Simulation summary

compound	symmetry	functional	Ba2ZrPbO6–Ba2ZrSnO6 mixing energy (P4/mmm endmembers as reference) [meV/atom]
Ba4Zr2SnPbO12	I4/mmm	r²SCAN	-1.686